Q: What does hybrid DFT (HSE06) give for Y2IrAuC in P4/mmm?
A: The bulk modulus is 130 GPa.

Q: What does DFT (LDA) give for CdAlInGeSbAs3 in P1?
A: The bulk modulus is 61 GPa.

Task: estimate the DFT-PBEsol result for Ta2ZrMoP4 in Pmm2.
Answer: bulk modulus 198 GPa

Task: estimate the hybrid DFT (HSE06) result for Ni2SnSb in R-3m (remark: doubtful: it relaxed to a cell whose proportions differ from the given one's by over 8%).
Answer: bulk modulus 103 GPa

Task: estimate the hybrid DFT (HSE06) result for CsClF6 in R-3m.
Answer: bulk modulus 9 GPa

Task: estimate the MACE-MPA-0 (machine-learned potential) result for NiAu2Ag in Cm.
Answer: bulk modulus 123 GPa

Q: What does hybrid DFT (HSE06) give for HfFeCoGa in F-43m?
A: The bulk modulus is 198 GPa.

Task: estimate the PET-OMat-S (machine-learned potential) result for ZrPd6Pt2 in Immm.
Answer: bulk modulus 180 GPa

Q: What does DFT-PBEsol give for KNaBaSn in F-43m?
A: The bulk modulus is 19 GPa.

Q: What does PET-OMat-S (machine-learned potential) give for Ag9Cu in P4/mmm?
A: The bulk modulus is 90 GPa.

Q: What does SevenNet-l3i5 (machine-learned potential) give for AlB2P2Sb in P3m1?
A: The bulk modulus is 85 GPa.

Task: estimate the DFT-PBEsol result for In3Ga2AlSb6 in C222.
Answer: bulk modulus 47 GPa